{"compound": "ZrTi2N3", "space_group": "Immm", "system": "-3% biaxial strain in the (001) plane", "method": "WC", "density of states within about 0.2 eV of the Fermi energy [states/eV per atom]": 0.405}